First-principles data

Q: What does PET-MAD-S 1.6+D3(BJ) (machine-learned potential) give for triclinic C10H18Br2N4S2Sn [#2] (+1.2% axial strain in the [010] direction)?
A: The uniaxial stress (tension positive) is 0.224 GPa.

Q: What does r2SCAN+D3(BJ) give for monoclinic palladium gold fluoride (PdAu2F5) [#12] ([100] axis strained by +2%, remaining dimensions unchanged)?
A: The uniaxial stress (tension positive) is 3.282 GPa.

Task: estimate the HSE06+D3 result for hexagonal LuHI2 [#194] (-0.8% axial strain in the [11-20] direction) (remark: doubtful: the cell may not be fully relaxed).
Answer: uniaxial stress (tension positive) -0.712 GPa

Task: estimate the DFT (PBEsol) result for rhombohedral FeLaO3 [#167] (+1% axial strain in the [11-20] direction) (remark: doubtful).
Answer: uniaxial stress (tension positive) 1.353 GPa